First-principles data

[PET-OMat-S (machine-learned potential)] Mo2N3Ta (R32): shear modulus (VRH average) = 179.9 GPa, Hill Young's modulus EH = 462.9 GPa, elastic modulus C11 = 599.1 GPa, elastic modulus C12 = 220.5 GPa, elastic modulus C13 = 236.9 GPa, elastic modulus C33 = 678.2 GPa
[PBEsol] HfPtSi (P-62m): shear modulus (VRH average) = 89.67 GPa, Hill Young's modulus EH = 234.7 GPa, E − E(F-43m) = -62.48 meV atom⁻¹, Poisson's ratio (Voigt–Reuss–Hill average) = 0.309, polycrystalline longitudinal elastic wave velocity vl = 4.806 km s⁻¹, speed of sound (shear waves, polycrystal) = 2.527 km s⁻¹
[r²SCAN] ordered Sn0.25Si0.75O2 (Cmmm): shear modulus (VRH average) = 175.2 GPa, Hill Young's modulus EH = 434.6 GPa, Poisson's ratio (Voigt–Reuss–Hill average) = 0.240, polycrystalline longitudinal elastic wave velocity vl = 9.932 km s⁻¹, speed of sound (shear waves, polycrystal) = 5.807 km s⁻¹
[PET-MAD-S 1.6 (machine-learned potential)] ordered In0.5Al0.5Bi (I-42d): shear modulus (VRH average) = 21.63 GPa, Hill Young's modulus EH = 55.22 GPa, elastic modulus C11 = 59.74 GPa, elastic modulus C12 = 31.65 GPa, elastic modulus C13 = 31.55 GPa, elastic modulus C33 = 61.38 GPa
[PET-MAD-S 1.6 (machine-learned potential)] Al4N3P (P-43m): shear modulus (VRH average) = 101.1 GPa, Hill Young's modulus EH = 252.9 GPa, elastic modulus C11 = 256.0 GPa, elastic modulus C12 = 125.6 GPa, elastic modulus C44 = 135.6 GPa, Poisson's ratio (Voigt–Reuss–Hill average) = 0.251
[PET-OMat-S (machine-learned potential)] TiNbMoZn (P4mm): shear modulus (VRH average) = 51.21 GPa, Hill Young's modulus EH = 137.2 GPa, elastic modulus C11 = 247.3 GPa, elastic modulus C12 = 109.2 GPa, elastic modulus C13 = 102.8 GPa, elastic modulus C33 = 176.5 GPa
[PET-MAD-S 1.6 (machine-learned potential)] ZrCuGaAl (Pmmm): shear modulus (VRH average) = 61.41 GPa, Hill Young's modulus EH = 154.4 GPa, Poisson's ratio (Voigt–Reuss–Hill average) = 0.257, polycrystalline longitudinal elastic wave velocity vl = 5.360 km s⁻¹, speed of sound (shear waves, polycrystal) = 3.065 km s⁻¹, Debye temperature from elastic constants = 402.6 K
[PET-OMat-S (machine-learned potential)] Cd2ScZn (F-43m): shear modulus (VRH average) = 25.34 GPa, Hill Young's modulus EH = 67.15 GPa, elastic modulus C11 = 79.30 GPa, elastic modulus C12 = 56.15 GPa, elastic modulus C44 = 42.52 GPa, Poisson's ratio (Voigt–Reuss–Hill average) = 0.325
[Stillinger-Weber (force field)] Cd5STe5Zn (P3m1): shear modulus (VRH average) = 22.10 GPa, Hill Young's modulus EH = 57.37 GPa, elastic modulus C11 = 80.21 GPa, elastic modulus C12 = 33.89 GPa, elastic modulus C13 = 29.37 GPa, elastic modulus C33 = 80.05 GPa
[PBEsol] BaRaSe2 (R-3m): shear modulus (VRH average) = 21.41 GPa, Hill Young's modulus EH = 54.25 GPa, elastic modulus C11 = 65.50 GPa, elastic modulus C12 = 21.28 GPa, elastic modulus C13 = 29.30 GPa
[SevenNet-0 (machine-learned potential)] CsGeIO6 (P312): shear modulus (VRH average) = 20.16 GPa, Hill Young's modulus EH = 51.95 GPa, elastic modulus C11 = 129.4 GPa, elastic modulus C12 = 57.62 GPa, elastic modulus C13 = 12.78 GPa, elastic modulus C33 = 35.64 GPa
[LDA] AgBrCl3In (P1): shear modulus (VRH average) = 3.44 GPa, Hill Young's modulus EH = 9.57 GPa, Poisson's ratio (Voigt–Reuss–Hill average) = 0.391, polycrystalline longitudinal elastic wave velocity vl = 2.143 km s⁻¹, speed of sound (shear waves, polycrystal) = 0.907 km s⁻¹
[PET-OMat-S (machine-learned potential)] PtRh2V (Ama2): shear modulus (VRH average) = 106.3 GPa, Hill Young's modulus EH = 277.9 GPa, Poisson's ratio (Voigt–Reuss–Hill average) = 0.307, polycrystalline longitudinal elastic wave velocity vl = 5.360 km s⁻¹, speed of sound (shear waves, polycrystal) = 2.826 km s⁻¹, Debye temperature from elastic constants = 389.5 K
[PET-OMAD-S (machine-learned potential)] ordered W0.5Mo0.5Rh (I4/mmm): shear modulus (VRH average) = 142.0 GPa, Hill Young's modulus EH = 361.5 GPa, elastic modulus C11 = 374.4 GPa, elastic modulus C12 = 237.5 GPa, elastic modulus C13 = 177.2 GPa, elastic modulus C33 = 458.1 GPa
[PET-OMAD-S (machine-learned potential)] CGaMo2 (P-6m2): shear modulus (VRH average) = 117.7 GPa, Hill Young's modulus EH = 298.2 GPa, E − E(R3m) = 24.65 meV atom⁻¹, Poisson's ratio (Voigt–Reuss–Hill average) = 0.266, polycrystalline longitudinal elastic wave velocity vl = 6.446 km s⁻¹, speed of sound (shear waves, polycrystal) = 3.637 km s⁻¹
[PET-OMAD-S (machine-learned potential)] BiBr6KSr (P312): shear modulus (VRH average) = 3.36 GPa, Hill Young's modulus EH = 9.16 GPa, elastic modulus C11 = 20.38 GPa, elastic modulus C12 = 13.86 GPa, elastic modulus C13 = 7.65 GPa, elastic modulus C33 = 10.61 GPa
[PET-OMAD-S (machine-learned potential)] HfLi2Zn3 (P4/mmm): shear modulus (VRH average) = 28.93 GPa, Hill Young's modulus EH = 73.52 GPa, elastic modulus C11 = 69.10 GPa, elastic modulus C12 = 51.95 GPa, elastic modulus C13 = 44.11 GPa, elastic modulus C33 = 64.71 GPa
[PBEsol0] CrF6Sb (R-3): shear modulus (VRH average) = 19.07 GPa, Hill Young's modulus EH = 36.09 GPa, elastic modulus C11 = 33.68 GPa, elastic modulus C12 = -16.97 GPa, elastic modulus C13 = 10.26 GPa, elastic modulus C33 = 46.82 GPa
[PET-MAD-S 1.6 (machine-learned potential)] AgBaScSeTe2 (Cmcm): shear modulus (VRH average) = 24.89 GPa, Hill Young's modulus EH = 62.86 GPa, max. Γ phonon freq. (computed cell) = 218.5 cm-1, energy relative to the composition-weighted average of BaScAgSe3 and BaScAgTe3 in their Cmcm forms = -0.588 meV atom⁻¹, Poisson's ratio (Voigt–Reuss–Hill average) = 0.263, polycrystalline longitudinal elastic wave velocity vl = 3.598 km s⁻¹
[SevenNet-l3i5 (machine-learned potential)] ordered Cs0.5Rb1.5CoO2 (Amm2): shear modulus (VRH average) = 10.16 GPa, Hill Young's modulus EH = 26.97 GPa, Poisson's ratio (Voigt–Reuss–Hill average) = 0.327, polycrystalline longitudinal elastic wave velocity vl = 3.207 km s⁻¹, speed of sound (shear waves, polycrystal) = 1.626 km s⁻¹, Debye temperature from elastic constants = 186.4 K
[SevenNet-0 (machine-learned potential)] Mo3TaTi2 (P2/m): shear modulus (VRH average) = 33.73 GPa, Hill Young's modulus EH = 95.54 GPa, Poisson's ratio (Voigt–Reuss–Hill average) = 0.416, polycrystalline longitudinal elastic wave velocity vl = 4.965 km s⁻¹, speed of sound (shear waves, polycrystal) = 1.881 km s⁻¹, Debye temperature from elastic constants = 250.1 K
[PET-MAD-S 1.6 (machine-learned potential)] Pb6S5Se (C2/m): shear modulus (VRH average) = 25.90 GPa, Hill Young's modulus EH = 67.11 GPa, Poisson's ratio (Voigt–Reuss–Hill average) = 0.296, polycrystalline longitudinal elastic wave velocity vl = 3.441 km s⁻¹, speed of sound (shear waves, polycrystal) = 1.854 km s⁻¹, Debye temperature from elastic constants = 204.8 K
[MACE-MPA-0 (machine-learned potential)] Ag2HgS2Se2Sn (C2): shear modulus (VRH average) = 11.82 GPa, Hill Young's modulus EH = 32.52 GPa, Poisson's ratio (Voigt–Reuss–Hill average) = 0.376, polycrystalline longitudinal elastic wave velocity vl = 3.212 km s⁻¹, speed of sound (shear waves, polycrystal) = 1.432 km s⁻¹, Debye temperature from elastic constants = 159.8 K
[MACE-MPA-0+D3(BJ) (machine-learned potential)] AgHg2InS2Se2 (Fmm2): shear modulus (VRH average) = 9.47 GPa, Hill Young's modulus EH = 26.71 GPa, max. Γ phonon freq. (computed cell) = 279.6 cm-1, energy relative to the composition-weighted average of AgHg2InS4 and AgHg2InSe4 in their I-42m forms = 4.233 meV atom⁻¹, Poisson's ratio (Voigt–Reuss–Hill average) = 0.411, polycrystalline longitudinal elastic wave velocity vl = 3.100 km s⁻¹